Computed values

bare W(110) versus amorphous Si3N4 with 4.3 NH2 and 4.3 NH per nm², initial uptake of bis(ethylbenzene)molybdenum after the inhibitor (dimethylamino)trimethylsilane (100 Pa; a full layer wherever it stays), precursor at 10 Pa
functional: transition-state theory on r2SCAN+rVV10 (no better than guessing on published processes)
remark: this method missed its lab check on sticking probabilities; first steps on ideal surfaces, not a film's selectivity; one patch of a glass that a learned potential made; the slab has a lower form; this approach missed its lab check on selectivity; uptake on Si3N4 is rough; uptake on W(110) is rough
log10 of the W(110)/Si<sub>3</sub>N<sub>4</sub> uptake rate ratio at 150 °C: 10.0
log10 of the W(110)/Si<sub>3</sub>N<sub>4</sub> uptake rate ratio at 250 °C: 8.1
log10 of the W(110)/Si<sub>3</sub>N<sub>4</sub> uptake rate ratio at 350 °C: 6.8

the reaction Ru(dmbd)(CO)3* → Ru(dmbd)(CO)2* + CO* on Ru(0001) precovered with 7.5 H per nm², 1.59 nm² cell, dmbd: 2,3-dimethylbutadiene
functional: optB88-vdW//rev-vdW-DF2
remark: the same calculation in rev-vdW-DF2 missed its lab check on clean surfaces' barriers; a ligand is bound by another atom than usual
barrier height from the adsorbed reactant to the transition state: 0.18 eV

Y-doped monoclinic Hf<sub>0.5</sub>Zr<sub>0.5</sub>O<sub>2</sub> (P21/c) with Y on 12.5% of cation sites and charge-compensating vacancies on 3.12% of O sites, in-plane lattice fixed to the polar phase's (001) plane at +2% biaxial strain, most stable orientation of this phase, one Hf<sub>14</sub>Zr<sub>14</sub>Y<sub>4</sub>O<sub>62</sub> special quasirandom structure
functional: r2SCAN+rVV10
unit-cell volume per cation site: 35.42 Å^3
(σ<sub>xx</sub> + σ<sub>yy</sub>)/2 with z along the plane normal, tensile positive: 0.2 GPa

otherwise Cl-covered Si(001)-2×1, reaction GeH4(g) → GeH3* + H* (dissociative adsorption) at the two atoms of one dimer (bare Si and bare Si), 2.36 nm² cell
functional: transition-state theory on RPBE//r2SCAN+rVV10
remark: r2SCAN+rVV10 missed its lab check on barriers
log rate (base 10, s⁻¹ per free site) with the gas at 1 Torr as the initial state, at 400 °C: 0.7
log rate (base 10, s⁻¹ per free site) with the gas at 1 Torr as the initial state, at 600 °C: 1.3
log rate (base 10, s⁻¹ per free site) with the gas at 1 Torr as the initial state, at 800 °C: 1.6
log rate (base 10, s⁻¹ per free site) with the gas at 1 Torr as the initial state, at 1000 °C: 1.9

P substituting for Co at the coincidence interface of Si-terminated CoSi2(111) with Ta-terminated WC-type TaN(0001), 1 solute per 0.86 nm², 7:12 surface unit cell match, twist angle 10.9°, TaN strain -2.2% and -2.2%
functional: PBEsol
remark: not checked against measurements; an idealized interface, with no sites tried inside the TaN
minimum segregation energy over all sites, relative to a substitutional site in bulk CoSi<sub>2</sub> (negative if bound): -0.23 eV

alpha-Al2O3 [R-3c], Zn on Al's site, charge +1, spin 1, about C3 symmetry, nucleus: O with 4 Al at 1.87 to 1.99 Å, 2.63 Å from the atom with the most spin, mean of 3 alike
functional: r2SCAN on HSE06 geometries
¹⁷O C<sub>Q</sub>: 1.34 MHz
spin-up minus spin-down electron count in the atom's Voronoi cell: 0.061 electrons

monoclinic (P21/c) ZrO2 with Gd on 6.25% of the cation sites, Ce on 3.12% of the cation sites and compensating vacancies on 1.56% of the O sites, stress-free, one quasi-random Zr29Gd2CeO63 cell
functional: LDA
remark: not checked against measurements
minimum pseudocubic lattice parameter: 5.116 Å
intermediate pseudo-cubic cell parameter: 5.202 Å
pseudocubic long-axis length: 5.257 Å

perovskite CaTiO3, (111) film clamped to the lattice of SrRuO3, space group Pc
functional: LDA
remark: not checked against measurements
E(strained) − E(stress-free): 65.2 meV per formula unit
average biaxial stress (+ tensile, − compressive): 7.5 GPa
in-plane biaxial strain (tensile positive): 2.58 %

reaction CN* → C* + N* on N-terminated ε-TaN(10-11)
functional: r2SCAN+rVV10//rev-vdW-DF2
remark: not checked against measurements
energy of reaction with all species adsorbed separately: 0.19 eV

iridium [Fm-3m, cubic], neutral lattice vacancy
functional: PBEsol on rescaled r2SCAN geometries
remark: not checked against measurements
ΔE<sub>f</sub>: 1.82 eV

C54 titanium digermanide [Fddd, orthorhombic], relaxed using the r2SCAN functional, a the shortest axis and c the longest
functional: LAK + Boltzmann transport with a constant relaxation time
remark: the same calculation in r2SCAN missed its lab check on Hall coefficients for a constant mean free path; the mean Hall coefficient's sign depends on the scattering that is assumed
ordinary low-field Hall coefficient R<sub>H</sub> for B ∥ a at 295 K (negative for electrons): -0.771 ×10⁻¹⁰ m³/C
low-field ordinary Hall constant at 295 K for a field applied along the b direction (positive if hole-like): -1.28 ×10⁻¹⁰ m³/C
low-field ordinary Hall coeff. (295 K, B ∥ c, n-type negative): -1.13 ×10⁻¹⁰ m³/C
directionally averaged low-field Hall coefficient R<sub>0</sub> at T = 295 K: -1.06 ×10⁻¹⁰ m³/C

aluminum nitride [P6<sub>3</sub>mc, hexagonal], ordered Ga-for-Al substitution (1 per 4 Al sites), hexagonal wurtzite, P3m1-symmetric Al<sub>3</sub>GaN<sub>4</sub> cell with no net charge, containing pure Ga (0001) atomic layers, stretched along [0001], free of lateral and shear stress
functional: PBEsol
σ<sub>true</sub> (tension, ε = 1%): 3.33 GPa
σ<sub>true</sub> (tension, ε = 2.5%): 8.42 GPa
σ<sub>true</sub> (tension, ε = 5%): 16.9 GPa
σ<sub>true</sub> (tension, ε = 7.5%): 24.8 GPa
σ<sub>true</sub> (tension, ε = 10%): 31.6 GPa
σ<sub>true</sub> (tension, ε = 12.5%): 36.6 GPa

1,3-dimethylimidazol-2-ylidene adsorbed on hydroxylated monoclinic HfO2(-111), with 2.3 terminal OH and 2.3 bridging OH per nm², coverage 0.76 per nm², intact
functional: r2SCAN+rVV10
E<sub>def</sub>(surface): 0.42 eV
adsorbate preparation energy: 0.15 eV
E<sub>int</sub> between the deformed adsorbate and surface: -2.41 eV
nonlocal dispersion component of E<sub>ads</sub>: -0.47 eV

protonolysis reaction TiBr<sub>4</sub>(g) + H<sub>2</sub>O<sub>2</sub>(g) → Ti(OOH)Br<sub>3</sub>(g) + HBr(g)
functional: PW6B95-D3(BJ)//ωB97X-D3(BJ)
remark: the same calculation in ωB97M-V missed its lab check on transition metals' reaction enthalpies
H(products) − H(reactants) at 298 K: -4.1 kJ mol⁻¹

amorphous InGaZnO_x (In/Ga/Zn molar ratio 3/1/1), In atom (bonded to 5 O at 2.07 to 2.27 Å), undefected host, quenched structure no. 2
functional: HSE06 on r2SCAN geometries
remark: such values missed their lab check, which had only other elements; a learned potential made the glass
¹¹⁵In quadrupolar coupling constant C_Q: 315 MHz

amorphous InGaZnO_x (In/Ga/Zn molar ratio 2/1/1), In atom (bonded to 5 O; 2.57 Å from the defect) at an O vacancy holding two H (charge +2; as one H on metal and a hydroxyl; the missing O was bonded to 3 In; nearest metals In at 1.9 Å, In at 2.1 Å, In at 2.3 Å, In at 3.1 Å and Ga at 3.3 Å)
functional: r2SCAN
remark: not checked against measurements; a learned potential made the glass; without the cell's charged background, about 0.2 eV higher per unit of positive charge; with the core hole its sign may differ
In 1s binding energy shift in the initial-state approximation, relative to the In mean in the pristine film: 0.12 eV
ΔE<sub>B</sub>(In 1s, initial state) with respect to the same site in the defect-free cell: 0.20 eV